## monoclinic InCuCl4 (space group #10)
r2SCAN+D4 results
remark: doubtful
hole mass (harmonic mean over directions): 4.415 m_e

## inverse spinel SnMg2O4 (space group #74), +1.5% shear, axes [010] and [001]
DFT-PBE results
remark: doubtful
hole mass (harmonic mean over directions): 2.121 m_e

## W2Se3S, sheet
DFT-PBEsol results
hole mass (harmonic mean over directions): 0.443 m_e

## trigonal Zn5HgS6 (space group #156)
DFT-PBE results
hole mass (harmonic mean over directions): 0.490 m_e

## InAgCs2Cl6 double perovskite, (001) plane strained biaxially by +4.5%
DFT-PBEsol results
remark: doubtful
hole mass (harmonic mean over directions): 0.786 m_e

## monoclinic Sn2HfS3Se3 (space group #8)
optB88-vdW results
hole mass (harmonic mean over directions): 0.629 m_e

## K2TaNbO6 (space group Pm), -4.5% biaxial strain in the (001) plane
DFT-PBE results
hole mass (harmonic mean over directions): 1.570 m_e

## monoclinic TiGe3O8 (space group #12)
DFT-PBE results
hole mass (harmonic mean over directions): 1.537 m_e

## monoclinic NbTaO5 (space group #10), (001) plane strained biaxially by +1.2%
DFT-PBEsol results
remark: doubtful
hole mass (harmonic mean over directions): 5.396 m_e

## PbBr2 (space group P42/mnm), -0.5% biaxial strain in the (001) plane
DFT-PBE results
hole mass (harmonic mean over directions): 1.079 m_e

## triclinic InAl2Sc3N6 (space group #2), P-1 site ordering, fraction of unlike pairs = 43%
DFT-r2SCAN results
hole mass (harmonic mean over directions): 0.507 m_e
energy relative to the Cm order: -3.308 meV/atom

## orthorhombic Zn2MgO3 (space group #44), -2% uniaxial strain parallel to [010]
DFT-PBE results
remark: doubtful
hole mass (harmonic mean over directions): 0.678 m_e

## trigonal SnSi7C8 (space group #156), (0001) plane strained biaxially by -1.2%
DFT-PBEsol results
hole mass (harmonic mean over directions): 0.609 m_e
energy relative to the unstrained cell: 5.458 meV/atom
mean in-plane stress, positive in tension: -6.789 GPa

## monoclinic AlB2N3 (space group #8), under an applied pressure of 2 GPa
rev-vdW-DF2 results
remark: doubtful
hole mass (harmonic mean over directions): 1.078 m_e

## anatase-type ZrO2, -3% biaxial strain in (110), no Poisson relaxation
DFT-PBE results
remark: doubtful
hole mass (harmonic mean over directions): 1.118 m_e

## trigonal GeBi3SbS7 (space group #156)
WC results
hole mass (harmonic mean over directions): 0.392 m_e

## orthorhombic ZrSiO4 (space group #65), using the ZrGeO4 cell parameters
PW91 results
hole mass (harmonic mean over directions): 1.712 m_e

## Sn3S5Se (space group P3m1)
DFT (LDA) results
hole mass (harmonic mean over directions): 0.540 m_e

## trigonal Sc2Ge2O5 (space group #164)
rev-vdW-DF2 results
remark: doubtful
hole mass (harmonic mean over directions): 1.857 m_e

## rhombohedral GaInMg3O6 (space group #160)
DFT-r2SCAN results
remark: doubtful
hole mass (harmonic mean over directions): 2.268 m_e

## cinnabar-type HgO (space group P3121)
r2SCAN+rVV10 results
hole mass (harmonic mean over directions): 1.525 m_e

## cubic KNaSbNbO6 (space group #216), +3% biaxial strain in (110), no Poisson relaxation
DFT-PBE results
remark: doubtful
hole mass (harmonic mean over directions): 1.531 m_e

## trigonal Al2LuLaO6 (space group #164), (11-20) plane strained biaxially by +0.75%
DFT-PBE results
hole mass (harmonic mean over directions): 1.910 m_e
energy relative to the unstrained cell: 0.854 meV/atom
mean in-plane stress, positive in tension: 1.550 GPa

## tetragonal Al2YLuO6 (space group #123), using the LaYAl2O6 cell parameters
DFT-PBEsol results
hole mass (harmonic mean over directions): 0.745 m_e